Compound	Space group	System	Theory	Remark	Surface energy γ [J/m2]
L12 PtNi3	Pm-3m	(111) surface, 8.4 Å film	MEAM (force field)	-	1.61
Sr2HfO4	Pbam	(010) surface, 10.3 Å film	PBE	-	1.08
ordered Mg0.5Zn0.5Se	P3m1	(11-20) surface plane, 8.3 Å film	PBE	-	0.32
PtSrGe3	I4mm	(100) surface plane, 6.7 Å film	PBEsol	-	0.89
FeAsS	P21/c	(010) surface, 5.6 Å film	PBEsol	doubtful	1.44
InSc5N6	C2/m	(100) surface plane, 4.8 Å film	PBE	doubtful: it includes the strain energy of another functional's geometry	3.07
AlAg2Mg	Fm-3m	(110) surface plane, 4.6 Å film	PET-MAD-S 1.6 (machine-learned potential)	-	0.87
ordered Cd0.2Zn0.8S0.2Te0.8	Imm2	(100) surface plane, 4.3 Å film	PBE	-	0.19
ordered Sc0.5Al0.5N	P3m1	(11-20) surface plane, 8.3 Å film	MACE-MPA-0 (machine-learned potential)	-	1.40
ZnCd2S3	C2	(100) surface plane, 12.0 Å film	r2SCAN+D4	doubtful: it includes the strain energy of another functional's geometry	0.58
Pb2Cd2CuAu	F222	(110) surface plane, 7.1 Å film	PET-MAD-S 1.6 (machine-learned potential)	-	0.58
ordered Hf0.5Zr0.5N	P4/mmm	(110) surface plane, 9.1 Å film	LDA	doubtful: it includes the strain energy of another functional's geometry	1.92